Calculated properties

LAK on r2SCAN geometries predicts that an O atom (bonded to 3 Ga and 1 Zn; 3.48 Å from the defect) at an O vacancy with one H 2.0 Å away (charge -1; as H on metal; the missing O was bonded to 1 In and 2 Ga; the metals nearest to the vacant site are Ga at 1.5 Å, In at 1.6 Å, Ga at 2.3 Å, Ga at 3.3 Å and Zn at 3.6 Å) in amorphous indium gallium zinc oxide with an atomic ratio of In:Ga:Zn = 1:4:1 (remark: such values missed their lab check; a learned potential made the glass; metals trap two of the electrons, and in HSE06 such forms are almost never as stable as charge +1) has a NQCC C_Q for ¹⁷O of 3.50 MHz.
HSE06 (relaxed in HSE06) gives H_i in amorphous InGaZnO4 with a low mass density of 5.53 g/cm³ (remark: a learned potential made the glass; not checked against measurements; in r2SCAN it would probably ionise first at some sites) a site-to-site standard deviation of the lowest H hopping barrier, metal-to-metal hops, q = -1 of 0.33 eV.
RPBE//r2SCAN+rVV10 predicts that the reaction 1/2 F2(g) → F(surface) on initially unpassivated tungsten (100) surface with fluorine adsorbed to an areal density of 10.0 atoms/nm² (periodic surface cell, 0.80 nm² in area) (remark: r2SCAN+rVV10 missed its lab check; r2SCAN+rVV10's magnetism here may be an artefact) has an avg. reaction energy, zero to current coverage of -4.27 eV and a mean energy of reaction for raising the coverage from 7.5 per nm² to this value of -4.12 eV.
DFT-r2SCAN gives F at the (21-31) twin boundary in hcp Ru (substituting for Ru, 1.07 solute atoms per nm²) a minimum F–Ru separation of 2.09 Å, a Bader charge qB of the F impurity of -0.71 e and a normal expansion relative to the clean grain boundary of -0.05 Å.
ωB97M-V/SMD//B3LYP-D4 gives acidic Ge–O hydrolysis (cluster: Ge(OH)3-OGe(OH)3, model for: GeO2, etchant: aq. H3O⁺) (1 M etchant, 2 more waters treated explicitly, associative channel) (remark: this method missed its lab check; probably too high, as the hydronium must stay beside the bond) a reactant-complex free energy at 25 °C, referenced to the free reactants of 15.9 kJ/mol, a Gibbs energy of activation Δ‡G for TS1 measured from the isolated reactants (formation of the Ge-O bond, 25 °C) of 38.3 kJ/mol, a free energy of intermediate 1 (adduct) at 25 °C with respect to the separated reactants of 36.3 kJ/mol, a Gibbs free energy change from the separated reactants to the second intermediate, an adduct, at 25 °C of 40.4 kJ/mol and a G(product complex) − G(separated reactants) at 25 °C of 22.9 kJ/mol.
optB88-vdW//rev-vdW-DF2 predicts that the migration of the cyclic ligand from Ru(cyclo[C(CH2CH2)CHCHCHCH])* onto the Al/Ru-terminated RuAl(110) surface, leaving a bare Ru adatom (remark: this method puts whole depositions too far uphill) has a surface reaction energy ΔE, each adsorbate in its own cell of 0.70 eV.
PBE0-D3(BJ)//ωB97X-D3(BJ) gives the ligand-exchange pathway from NbI5 + TiCl4 to NbClI4 + TiCl3I in the gas phase (remark: not checked against measurements) a ΔHTS (298 K, singlet, step 1 of 2, vs. separated reactants) of -18.8 kJ/mol.
HSE06 on r2SCAN geometries predicts that an In atom (bonded to 5 O; 3.51 Å from the defect) at an O vacancy holding two H (charge 0; as two H on metals; the missing O was bonded to 1 In and 2 Zn; nearest metals Zn at 2.0 Å, In at 2.1 Å, Zn at 2.3 Å, In at 3.4 Å and In at 3.4 Å) in indium zinc oxide (amorphous, 2 In per 1 Zn) (remark: such values missed their lab check, which had only other elements; a learned potential made the glass) has a C_Q(¹¹⁵In) of -249 MHz.
DFT-HSE06 gives Ge on Si's site next to interstitial Si in diamond cubic Si in Fd-3m (net spin 0 μB at charge +2 and 1 μB at charge +1) (remark: one charge is never the lowest (negative U); from an extrapolated curve; such values missed their lab check) a structural relaxation energy of the q = +1 state from the atomic positions of the q = +2 state of 0.21 eV and a Huang–Rhys factor S for relaxation in charge state +1 from the geometry of charge state +2 of 11.
rev-vdW-DF2 gives an ordered monolayer of C6H6O (R-OH → RO* + H*, R = phenyl, H* on a surface anion) on bare MgO(100) (remark: this kind of calculation missed its lab check; at one density or more, protons moved, so the layer isn't quite the equation's product) a packing density with the lowest energy per molecule among 3.25, 3.79 and 4.55 of 3.25 molecules/nm².
ωB97X-D3(BJ) predicts that the reactant complex of the gas-phase ligand exchange Ti(N(CH3)2)3Cp + AlCl3 → Ti(N(CH3)2)3Cl + AlCpCl2 (S = 0) has an entropy minus the summed entropies of the isolated reactants, all at 1 bar and 298 K of -215.7 J/(mol K), a length of the extra nitrogen-aluminum bond connecting the two reaction partners of 1.94 Å, a Mayer bond order of the additional N–Al bond between the two reactants of 0.66 and a net charge of the first reactant fragment from Hirshfeld population analysis of 0.36 e.
DFT-HSE06 gives a substitutional silicon impurity at the aluminum site next to a substitutional titanium impurity at the aluminum site in AlN (charge +1, spin 1/2, about C1 symmetry, nucleus: N with 3 Al at 1.87 to 1.88 Å and 1 Ti at 2.06 Å, 2.06 Å from the atom with the most spin) an integrated p spin density inside the atomic PAW sphere of 0.003 electrons.
HSE06 on r2SCAN geometries predicts that a Ga atom (neighbours O at 1.83, 1.83 and 1.85 Å; H at 1.60 Å; nearest metal Ga at 2.69 Å; 1.6 Å from the defect) at interstitial H (charge -1; as H on metal; nearest metals Ga at 1.6 Å, Ga at 2.0 Å, Ga at 3.1 Å, Ga at 3.6 Å and Ga at 3.6 Å) in non-crystalline Ga2O3 (remark: such values missed their lab check; a learned potential made the glass; usually not the lowest form at this charge) has a ⁷¹Ga quadrupole coupling C_Q (eQV_zz/h) of 6.9 MHz and an asymmetry parameter of the nuclear quadrupole interaction of 0.85.
DFT-r2SCAN predicts that rhodium diffusing by the vacancy mechanism in AlCTi2 in P63/mmc (substitutional on the Al site, paired with V_Al) has a μ(Rh) at the transition state of 0.02 μ_B, a saddle-point relaxation volume of -1.7 Å³, a shortest Rh–Al separation in the transition-state geometry of 2.56 Å and a shortest Rh–Ti separation in the transition-state geometry of 2.71 Å.
DFT-HSE06 predicts that a substitutional titanium impurity at the zirconium site in monoclinic O2Zr in P21/c (total magnetization (μB): 0 for q = 0, 1 for q = -1) (remark: the host also self-traps holes; such values missed their lab check) has a photoluminescence linewidth at 0 K for recombination of a valence-band hole with the defect in charge state -1 of 0.56 eV.
r2SCAN ΔSCF predicts that an O atom (neighbours Ga at 2.03 Å (which has 5 O), In at 2.11 Å (5 O), In at 2.14 Å (5 O), In at 2.24 Å (4 O); 2.49 Å from the defect) at an O vacancy holding one H (charge +1; as H on metal; the missing O was bonded to 3 In; nearest metals In at 1.9 Å, In at 2.1 Å, In at 2.3 Å, In at 3.1 Å and Ga at 3.3 Å) in amorphous indium gallium zinc oxide with an atomic ratio of In:Ga:Zn = 2:1:1 (remark: not checked against measurements; a learned potential made the glass; without the cell's charged background, about 0.2 eV higher per unit of positive charge) has a core-electron binding energy shift ΔCEBE of O 1s from the O mean in the defect-free film of 0.31 eV.
HSE06-D3(BJ)//r2SCAN+rVV10 predicts that the ligand transfer F* + Hhfac → hfac* + HF, which hands hfac to the added Al atom (originally bonded to 5 F) on α-AlF3(01-12) with one added AlF3 unit (1.92 nm² cell) (remark: r2SCAN+rVV10 missed its lab check on barriers; a higher saddle may lie on the way; a lower path may exist; the barrier may be largely the molecule's release from another site) has an activation energy Ea, referenced to the adsorbed state of 2.21 eV, a TS energy relative to separated reactants of 0.62 eV and a reverse activation barrier relative to the adsorbed products of 0.11 eV.
DFT-PBEsol gives interstitial B at the Σ3 (112)[1-10] symmetric tilt grain boundary in fluorite CoSi2 (Γ = 1/1.04 atoms/nm²) (remark: not checked against measurements; it's nearly two separate defects in one place; the fracture surfaces are metastable) a change in Griffith work of interfacial separation per solute atom (Rice-Wang, negative if embrittling), solute kept at the site where cleavage finds it of 0.63 eV.
DFT-r2SCAN gives a substitutional vanadium impurity at the titanium site in tetragonal BaO3Ti (remark: the perfect host is probably unstable at 0 K) a Bader charge of the V atom in charge state +1 of 2.32 e, a Bader charge of the V atom in charge state 0 of 2.16 e, a Bader charge of the V atom in charge state -1 of 1.95 e and a Bader charge of the V atom in charge state -2 of 1.76 e.
r2SCAN+rVV10//rev-vdW-DF2 gives the formation of SiCl3* and H* from SiHCl3* on the Co/Si-terminated CoSi(100) slab with Co preadsorbed at an areal density of 20.5 nm⁻² (slab area 1.17 × 10⁻¹⁴ cm² per cell) (remark: the same calculation in rev-vdW-DF2 missed its lab check on clean surfaces' barriers; the energy of spin polarization is rev-vdW-DF2's; it may split as it lands; the path may rise further; only an estimate, as no saddle converged; the slab's lower magnetic state isn't used; further bonds break past the saddle) an activation energy from the adsorbed reactant of 0.14 eV.
HSE06 on r2SCAN geometries predicts that an O atom (bonded to 3 In at 2.10 to 2.12 Å) in non-crystalline In2O3 (non-defective cell, melt-quench realization 7) (remark: such values missed their lab check; a learned potential made the glass) has a NQCC C_Q for ¹⁷O of 5.20 MHz.
RPBE+D4 gives W diffusion along the coincidence interface of Ru(0001) with two sheets of graphene (13:16 surface unit cell match, twist angle 13.9°, graphene strain -1% and -1%) (remark: the same calculation in r2SCAN missed its lab check; an idealized interface; its electronic state is unsure; its dispersion energy is unsure) an Em of the W–vacancy complex on Ru sites, ∥ [2-1-10] of 2.76 eV and an Em of the W–vacancy complex on Ru sites, ∥ [01-10] of 2.76 eV.
optB88-vdW//rev-vdW-DF2 gives the reaction 13/6 [Al(N(CH3)2)3]2(g) + ZrCl4(g) → ZrAl3(s) + 4/3 AlCl3(g) + 13 CH3NCH2(g) + 13/2 H2(g) (remark: this method missed its lab check, putting depositions too far uphill) an electronic energy of reaction of 23.41 eV, a ΔG at 200 °C with each gas at 1 bar of 7.81 eV, a ΔG at 300 °C with each gas at 1 bar of 5.08 eV and a ΔG at 400 °C with each gas at 1 bar of 2.33 eV.
HSE06 on r2SCAN geometries predicts that an O atom (bonded to 3 Ga; 3.26 Å from the defect) at an O vacancy holding one H (charge +1; as H on metal; the missing O was bonded to 1 In and 2 Ga; nearest metals Ga at 1.7 Å, In at 2.2 Å, Ga at 2.4 Å, In at 3.2 Å and Ga at 3.6 Å) in indium gallium oxide (amorphous, 1 In per 2 Ga) (remark: such values missed their lab check; a learned potential made the glass) has a NQCC C_Q for ¹⁷O of 3.30 MHz.